First-principles data

Hf2GeSn in R3m, #160
functional: DFT (PBE)
calculated band gap: 0.00 eV

TaW3S8 in Pmm2, #25
functional: PBE+D3(BJ)
formation energy: -0.99 eV/atom